DFT results

formula	space group	method	remark	energy of formation [eV per atom]
ordered Sn0.5Ge0.5Se2	P-42c	r2SCAN	-	-0.34
CaZn3RuO6	R-3c	SevenNet-l3i5 (machine-learned potential)	-	-1.30
Na2HgSnSe4	I-4	HSE06	-	-0.74
Co21B6Sn2	Fm-3m	LDA	doubtful: it includes the strain energy of another functional's geometry	-0.25